DFT-LDA run on BaAg₂SiSe₄ (space group I4̄2m), +1% equibiaxial strain in (001) finished: V/N = 25 Å^3/atom
r2SCAN meta-GGA run on MgTaPd₆ (space group P4/mmm) finished: V/N = 15 Å^3/atom